NaPb4S5 [I4/m], (110) surface / r2SCAN+rVV10 / work function Φ 4.7 eV
C1 Si3 [No. 115], (111) slab / r²SCAN / work function Φ 4.7 eV
Bi2 Cs2 O5 [No. 74], (100) slab / r²SCAN / work function Φ 4.8 eV
Au2 Ca1 Zn3 [No. 191], (21-31) slab / r²SCAN / work function Φ 4.0 eV
Bi4 Ca3 [No. 63], (112) slab / r²SCAN / work function Φ 3.9 eV
Ti3Nb2Mo [P21/m], (102) surface / r²SCAN / work function Φ 3.4 eV
S4 Sc2 Y1 [No. 63], (130) slab / r²SCAN / work function Φ 3.0 eV
Ge2 Pd8 Si1 [No. 12], (010) slab / r²SCAN / work function Φ 4.8 eV
Mo3 Nb1 [No. 71], (015) slab / r²SCAN / work function Φ 4.0 eV
Ga2 In1 Pd7 [No. 139], (114) slab / r2SCAN+rVV10 / work function Φ 4.7 eV
MgCu2-type ZrFe2, (211) slab / r²SCAN / work function Φ 3.8 eV
Ca3 Pd2 Zn9 [No. 71], (011) slab / r²SCAN / work function Φ 3.6 eV